DFT results

When MgCd2SeSTe (Cm) (+3% biaxial strain in the (001) plane) is calculated with DFT (r2SCAN), the lowest q = 0 optical phonon frequency ν_opt (minus sign if imaginary) is 50.73 cm⁻¹.